DFT results

MnCsCl3 (Pm-3m, no. 221); LDA; net moment 0.00 μB per atom